Calculated properties

Within HSE06-D3(BJ)//r2SCAN+rVV10, the reaction Ga(CH3)3(g) + H* → Ga(CH3)2* + CH4(g) (exchange with a surface group; the two bonds swap partners) at a surface Si atom on H:Si(001)-2×1 (2.36 nm² cell) (remark: not checked against measurements) is found to have a reactant adsorption energy (negative if bound) of -0.54 eV, a final-state energy with the by-product desorbed, referenced to the isolated reactants of -1.07 eV, a net energy change for adsorption plus surface reaction, starting from separated reactants and excluding product desorption of -1.24 eV and an energy of desorption of the volatile reaction product of 0.17 eV.

The etch step (*Si)2Si(OH)2 + H2O(g) → (*Si)Si(OH)3 + *SiH (H2O breaking the Si-Si back bond; once the site has reacted with 1 H2O) on hydrogen-passivated Si0.5Ge0.5(100)-2×1 surface with a single H bonded to every dimer atom (at the Si that starts bonded to O at 1.64, O at 1.65, Si at 2.36 and Si at 2.36 Å, whose 2.36 Å bond breaks, 1.22 nm² cell) was studied in HSE06-D3(BJ)//r2SCAN+rVV10 with a CCSD(T) cluster correction (remark: not checked against measurements; one random arrangement of the alloy), where its reactant adsorption energy (negative if bound) equals -0.48 eV and its product energy relative to the separated reactants equals -0.92 eV.

Within HSE06-D3(BJ)//r2SCAN+rVV10 with a ωB97M-V cluster correction, the etch step (*O)SiF3 + HBr(g) → *OH + SiBrF3(g) (HBr breaking the last Si-O back bond; once the site has reacted with 2 HF) on amorphous SiO2 slab terminated with OH at an areal density of 4.1 nm⁻² (at the Si that starts bonded to F at 1.56, F at 1.57, F at 1.57 and O at 1.60 Å, whose 1.60 Å bond breaks, 1.45 nm² cell) (remark: not checked against measurements; one patch of a glass that a learned potential made; one site of one small amorphous model; the surface is metastable, as it has a lower form) is found to have a reactant adsorption energy (negative if bound) of -0.40 eV, a ΣE(isolated products) − ΣE(isolated reactants) of 0.60 eV and an energy of reaction from infinitely separated reactants to surface-bound products prior to desorption of 0.15 eV.

The reaction O-H* + Si(OEt)4 → O-Si(OEt)3* + EtOH (first ligand exchange) on hydroxylated monoclinic HfO2(-111), with 2.3 terminal OH and 2.3 bridging OH per nm² (1.31 nm² cell) was studied in ωB97M-V//r2SCAN+rVV10 (remark: not checked against measurements), where its adsorption energy before reaction (negative if bound) equals -2.72 eV, its energy change on going from the separated reactants to the separated products equals -1.76 eV, its energy of reaction from isolated reactants to isolated products, at the best site identified equals -2.42 eV, its E_rxn with the gaseous product still adsorbed, relative to the separated reactants equals -2.60 eV and its desorption energy of the volatile product equals 0.85 eV.

The reaction O-H* + B2H6 → O-B2H5* + H2 (first ligand exchange) on hydroxylated α-Al2O3(0001), with 15.3 bridging OH per nm² (1.37 nm² cell) was studied in rev-vdW-DF2//r2SCAN+rVV10 (remark: not checked against measurements), where its adsorption energy before reaction (negative if bound) equals -0.38 eV and its energy of reaction from isolated reactants to isolated products, at the best site identified equals -0.95 eV.

Within HSE06-D3(BJ)//r2SCAN+rVV10, the reaction NH3(g) → NH2* + H* (dissociative adsorption; NH2 goes to the Al rest atom and H to the Al adatom) at an adatom and the nearest rest atom (bare Al and bare Al) on bare AlN(0001) with a (2×2) Al adatom reconstruction (1.00 nm² cell) (remark: not checked against measurements) is found to have a reactant adsorption energy (negative if bound) of -2.20 eV and a reaction energy ΔE (separated reactants → product) of -2.10 eV.

The reaction N-SiH2I* + N → N-SiHI* + NH (hydrogen abstraction by a radical; following N-H* + SiH2I2 → N-SiH2I* + HI; the grafted Si is bonded to one NH of the surface) on (0001) face of β-Si3N4 bearing 6.0 NH2 and 6.0 NH per 100 Å² (1.50 nm² cell) was studied in r2SCAN+rVV10 (remark: not checked against measurements; no other adsorption site was searched), where its reactant adsorption energy (negative if bound) equals -0.11 eV.

Within HSE06-D3(BJ)//r2SCAN+rVV10, the reaction N-H* + Hf(NMe2)4 → N-Hf(NMe2)3* + HNMe2 (first ligand exchange) on GaN(10-10), with one NH2 on each top Ga and one H on each top N (0.99 nm² cell) (remark: not checked against measurements) is found to have an adsorption energy before reaction (negative if bound) of -1.23 eV, an energy change on going from the separated reactants to the separated products of -0.98 eV, an energy of reaction from isolated reactants to isolated products, at the best site identified of -1.06 eV, an E_rxn with the gaseous product still adsorbed, relative to the separated reactants of -1.13 eV and a desorption energy of the volatile product of 0.15 eV.